Calculated properties

At the r²SCAN with semicore states level, an O atom (bonded to 2 In, 1 Ga and 1 Zn at 1.82 to 2.45 Å) in amorphous In-Ga-Zn oxide (In:Ga:Zn = 2:1:1) (defect-free, quenched sample 5) (remark: such values missed their lab check; a learned potential made the glass; the sign means little, as η is near 1) shows a C_Q(¹⁷O) of 2.86 MHz.
At the LAK on r²SCAN geometries level, an O atom (bonded to 1 In, 1 Ga and 2 Zn; 3.95 Å from the defect) at interstitial H (charge +1; as a hydroxyl; nearest metals Zn at 2.5 Å, In at 2.6 Å, Zn at 2.6 Å, In at 2.8 Å and In at 3.0 Å) in low-density amorphous InGaZnO<sub>4</sub> (4.75 g/cm³) (remark: such values missed their lab check; a learned potential made the glass) shows a C_Q(¹⁷O) of 2.62 MHz.
At the LAK on r²SCAN geometries level, an O atom (bonded to 2 In and 2 Zn; 2.90 Å from the defect) at an O vacancy holding two H (charge 0; as two H on metals; the missing O was bonded to 2 In and 1 Ga; nearest metals Ga at 1.8 Å, In at 2.1 Å, Zn at 3.0 Å, In at 3.2 Å and Zn at 3.4 Å) in amorphous indium gallium zinc oxide with an atomic ratio of In:Ga:Zn = 5:1:6 (remark: such values missed their lab check; a learned potential made the glass; includes a lasting rearrangement of the glass) shows a C_Q(¹⁷O) of 1.99 MHz.
At the r²SCAN with semicore states level, an O atom (bonded to 1 Ga and 2 Zn at 1.84 to 1.94 Å) in amorphous indium gallium zinc oxide with an atomic ratio of In:Ga:Zn = 1:3:2 (defect-free quenched configuration #2) (remark: such values missed their lab check; a learned potential made the glass) shows a C_Q(¹⁷O) of 3.84 MHz.